First-principles data

cubic indium phosphide (InP) (F4̄3m), 30° Shockley partials, Burgers vector 1/6⟨112⟩, line along ⟨110⟩, glide plane (111), core structure: glide set, with its core atoms paired along the line, dipole array with cores 20 Å apart by DFT (r2SCAN) (remark: the same calculation in HSE06 missed its lab check) => highest filled level above the bulk valence band (over both cores, with a bulk gap of 1.03 eV) 0.49 eV, lowest empty level above the bulk valence band (over both cores, with a bulk gap of 1.03 eV) 1.00 eV
ZnTe (F-43m), perfect screw dislocation, Burgers vector 1/2⟨110⟩, line along ⟨110⟩, core structure: shuffle set, in the middle of a six-membered ring, dipole array with cores 21 Å apart by dielectric-dependent r²SCAN hybrid on r²SCAN geometries (remark: the same calculation in HSE06 missed its lab check) => highest filled level above the bulk valence band (with a bulk gap of 2.5 eV) 0.15 eV, lowest empty level above the bulk valence band (with a bulk gap of 2.5 eV) 2.30 eV
cubic gallium phosphide (GaP) (F4̄3m), interstitial Frank partial, Burgers vector b = 1/3⟨111⟩, dislocation line ∥ ⟨110⟩, stacking fault plane (111), most stable core found, periodic dipole array, core–core distance 19 Å by HSE06 on r²SCAN geometries (remark: this method missed its lab check; the cell has little or no gap, so it may not be converged; bands overlap or are partly filled) => highest filled level above the bulk valence band (over both cores, with a bulk gap of 2.23 eV) 0.94 eV, lowest empty level above the bulk valence band (over both cores, with a bulk gap of 2.23 eV) 1.10 eV
cubic boron arsenide (BAs) (F4̄3m), screw-oriented perfect dislocation, Burgers vector 1/2⟨110⟩, line along ⟨110⟩, core structure: glide set, reconstructed with a double period, dipole array with cores 17 Å apart by HSE06 on r²SCAN geometries (remark: this method missed its lab check) => highest filled level above the bulk valence band (with a bulk gap of 1.84 eV) 0.13 eV, lowest empty level above the bulk valence band (with a bulk gap of 1.84 eV) 1.27 eV
cubic boron nitride (BN) (F4̄3m), sessile Lomer edge dislocation, b = 1/2⟨110⟩, ξ ∥ ⟨110⟩, (001) glide plane, most favourable core geometry identified, periodic array of dipoles with cores spaced 11 Å by DFT (r2SCAN) (remark: the same calculation in HSE06 missed its lab check; the crystal between the cell's cores is strongly sheared) => highest filled level above the bulk valence band (over both cores, with a bulk gap of 5.0 eV) 1.71 eV, lowest empty level above the bulk valence band (over both cores, with a bulk gap of 5.0 eV) 3.64 eV
cubic germanium (Ge) (Fd3̄m), screw-oriented perfect dislocation, Burgers vector 1/2⟨110⟩, line along ⟨110⟩, core structure: glide set, reconstructed with a double period, dipole array with cores 20 Å apart by dielectric-dependent r²SCAN hybrid on r²SCAN geometries (remark: the same calculation in HSE06 missed its lab check; an electronic state is unsure) => highest filled level above the bulk valence band (with a bulk gap of 0.59 eV) 0.16 eV, lowest empty level above the bulk valence band (with a bulk gap of 0.59 eV) 0.26 eV
cubic aluminum arsenide (AlAs) (F4̄3m), full 60° dislocation, Burgers vector 1/2⟨110⟩, line along ⟨110⟩, glide plane (111), core structure: glide set, with a 5/7 ring and a single period, dipole array with cores 20 Å apart by HSE06 on r²SCAN geometries (remark: this method missed its lab check) => highest filled level above the bulk valence band (over both cores, with a bulk gap of 2.09 eV) 0.43 eV, lowest empty level above the bulk valence band (over both cores, with a bulk gap of 2.09 eV) 1.65 eV
cubic gallium arsenide (GaAs) (F4̄3m), Frank partial bounding an intrinsic stacking fault, Burgers vector b = 1/3⟨111⟩, dislocation line ∥ ⟨110⟩, stacking fault plane (111), most stable core found, periodic dipole array, core–core distance 18 Å by dielectric-dependent r²SCAN hybrid on r²SCAN geometries (remark: the same calculation in HSE06 missed its lab check) => highest filled level above the bulk valence band (over both cores, with a bulk gap of 1.37 eV) 0.09 eV, lowest empty level above the bulk valence band (over both cores, with a bulk gap of 1.37 eV) 1.23 eV
cubic cadmium telluride (CdTe) (F4̄3m), 30° Shockley partials, Burgers vector 1/6⟨112⟩, line along ⟨110⟩, glide plane (111), core structure: glide set, unreconstructed, dipole array with cores 22 Å apart by HSE06 on r²SCAN geometries (remark: this method missed its lab check) => highest filled level above the bulk valence band (over both cores, with a bulk gap of 1.52 eV) 0.39 eV, lowest empty level above the bulk valence band (over both cores, with a bulk gap of 1.52 eV) 1.46 eV
hexagonal aluminum nitride (AlN) (P6₃mc), 90° Shockley partial on (0001), 1/3⟨1-100⟩(0001) slip system, line direction ξ = ⟨11-20⟩, lowest-energy core of those found, dipole supercell with cores 14 Å apart by dielectric-dependent r²SCAN hybrid on r²SCAN geometries (remark: the same calculation in HSE06 missed its lab check) => highest filled level above the bulk valence band (over both cores, with a bulk gap of 6.64 eV) 1.58 eV, lowest empty level above the bulk valence band (over both cores, with a bulk gap of 6.64 eV) 4.53 eV
cubic zinc selenide (ZnSe) (F4̄3m), 30° Shockley partials, b = 1/6⟨112⟩, ξ ∥ ⟨110⟩, (111) glide plane, most favourable core geometry identified, periodic array of dipoles with cores spaced 19 Å by HSE06 on r²SCAN geometries (remark: this method missed its lab check) => highest filled level above the bulk valence band (over both cores, with a bulk gap of 2.42 eV) 0.62 eV, lowest empty level above the bulk valence band (over both cores, with a bulk gap of 2.42 eV) 2.31 eV
cubic aluminum phosphide (AlP) (F4̄3m), 90° Shockley partials, Burgers vector 1/6⟨112⟩, line along ⟨110⟩, glide plane (111), core structure: glide set, with the double-period reconstruction, dipole array with cores 19 Å apart by dielectric-dependent r²SCAN hybrid on r²SCAN geometries (remark: the same calculation in HSE06 missed its lab check) => highest filled level above the bulk valence band (over both cores, with a bulk gap of 2.58 eV) 1.17 eV, lowest empty level above the bulk valence band (over both cores, with a bulk gap of 2.58 eV) 2.44 eV
cubic zinc sulphide (ZnS) (F4̄3m), sessile Lomer edge dislocation, b = 1/2⟨110⟩, ξ ∥ ⟨110⟩, (001) glide plane, most favourable core geometry identified, periodic array of dipoles with cores spaced 19 Å by dielectric-dependent r²SCAN hybrid on r²SCAN geometries (remark: the same calculation in HSE06 missed its lab check; the crystal between the cell's cores is strongly sheared) => highest filled level above the bulk valence band (over both cores, with a bulk gap of 3.95 eV) 1.32 eV, lowest empty level above the bulk valence band (over both cores, with a bulk gap of 3.95 eV) 3.39 eV
cubic silicon (Si) (Fd3̄m), screw-oriented perfect dislocation, Burgers vector 1/2⟨110⟩, line along ⟨110⟩, core structure: shuffle set, in the middle of a six-membered ring, dipole array with cores 19 Å apart by HSE06 on r²SCAN geometries (remark: this method missed its lab check) => highest filled level above the bulk valence band (with a bulk gap of 1.15 eV) 0.26 eV, lowest empty level above the bulk valence band (with a bulk gap of 1.15 eV) 0.84 eV
AlSb (F-43m), Frank partial of interstitial type, Burgers vector 1/3⟨111⟩, line along ⟨110⟩, fault plane (111), lowest core structure found, dipole array with cores 23 Å apart by HSE06 on r²SCAN geometries (remark: this method missed its lab check) => highest filled level above the bulk valence band (over both cores, with a bulk gap of 1.79 eV) 0.22 eV, lowest empty level above the bulk valence band (over both cores, with a bulk gap of 1.79 eV) 0.64 eV